Computed values

regular Si–O bond near the interface in a HfO2/SiO2/Si(110) stack, 1.0 Å into the amorphous SiO2 from interface 1, the upper (110) face of Si against SiO2, total charge 0, reaction: among the atoms of Si-O + H2O, a step that breaks O-H and forms O-H, O-Hf and Si-O
functional: r2SCAN
remark: one path at one site in one model; a more direct path may be much lower; may include a change elsewhere in the stack; only H's modes are counted; not checked against measurements
zero-point energy of the transition state minus that of the reactant state, with hydrogen: -0.116 eV
zero-point correction to the forward migration or reaction barrier for ²H: -0.082 eV
ΔZPE of the reverse barrier with hydrogen: -0.130 eV
ZPVE correction to the reverse reaction barrier with D: -0.092 eV
zero-point energy of the products minus that of the reactants, with hydrogen: 0.014 eV
zero-point energy correction to the reaction energy, with deuterium: 0.010 eV